First-principles data

Within M11, In substituting for Pb (site 2 of 2) in LiTlPb2O6 [R3] (1 in 8) (remark: doubtful: the run may have ended in a false, metastable or unconverged electronic or spin state) is found to have a calculated max. energy gap near E_F of 1.655 eV, a calculated energy separation between the highest filled and lowest empty states of 0.000 eV and a largest local spin magnetic moment μ_spin of 0.226 μB.

The neutral cadmium vacancy (site 4 of 7) in Cd₇SSe₂Te₄ [Cm] (28 atoms/cell) was studied in SCAN0 (remark: doubtful: the run may have ended in a false, metastable or unconverged electronic or spin state), where its calculated max. energy gap near E_F equals 1.554 eV, its total spin moment m_s of the cell equals 0.499 μB and its largest local spin magnetic moment μ_spin equals 0.168 μB.

A sulfur atom occupying a nitrogen lattice site (4-fold site) in K₂BC₃N₃ [Fdd2] (1 out of 12) was studied in HSE, where its calculated max. energy gap near E_F equals 2.444 eV, its calculated energy separation between the highest filled and lowest empty states equals 2.444 eV, its total spin moment m_s of the cell equals 1 μB and its largest local spin magnetic moment μ_spin equals 0.316 μB.

A neutral selenium antisite on the sulfur site (site 1 of 2) in Pb₆S₂SeTe₃ [C2] (36 atoms/cell) was studied in HSE, where its calculated max. energy gap near E_F equals 0.974 eV and its calculated energy separation between the highest filled and lowest empty states equals 0.974 eV.

A neutral H interstitial in CsHgAlF6 [P312] (27-atom cell) was studied in r²SCAN, where its calculated max. energy gap near E_F equals 2.254 eV and its calculated energy separation between the highest filled and lowest empty states equals 0.694 eV.

Within B3LYP, an arsenic atom occupying a germanium lattice site in lithium niobate-type ZnGeO₃ (1 out of 8) is found to have a calculated max. energy gap near E_F of 1.431 eV, a calculated energy separation between the highest filled and lowest empty states of 0.860 eV, a total spin moment m_s of the cell of 1 μB and a largest local spin magnetic moment μ_spin of 0.196 μB.

Within HSE, a gold atom occupying a tin lattice site in Sr₃Sn₂O₇ [Cmcm] (1 out of 4) (remark: doubtful: the cell's symmetry or starting geometry may have kept it from a lower structure) is found to have a calculated max. energy gap near E_F of 1.228 eV and a calculated energy separation between the highest filled and lowest empty states of 0.000 eV.

An aluminum atom occupying a mercury lattice site in CdHgZn₂Se₄ [Pm] (1 out of 4) was studied in HSE, where its calculated max. energy gap near E_F equals 1.363 eV and its calculated energy separation between the highest filled and lowest empty states equals 0.000 eV.

Within SOGGA11, AgInGeO₄ [I4̄] is found to have a calculated max. energy gap near E_F of 1.201 eV and a calculated energy separation between the highest filled and lowest empty states of 1.201 eV.

Within GW (G₀W₀@r2SCAN), the neutral oxygen vacancy (next to 1 As and 2 Co) in CoAsO₄ [Pnc2] (48 atoms/cell) is found to have a calculated max. energy gap near E_F of 1.769 eV and a calculated energy separation between the highest filled and lowest empty states of 1.769 eV.

A cadmium atom occupying a magnesium lattice site in zinc-blende MgSe (1 out of 27) was studied in r²SCAN, where its calculated max. energy gap near E_F equals 3.182 eV and its calculated energy separation between the highest filled and lowest empty states equals 3.182 eV. As measured, undoped MgSe (zinc blende, F-43m) has a band gap of 4.05 eV (300 K).

Within r2SCAN50, K₃GeSe₃ [C2/m] is found to have a calculated max. energy gap near E_F of 5.164 eV and a calculated energy separation between the highest filled and lowest empty states of 5.164 eV.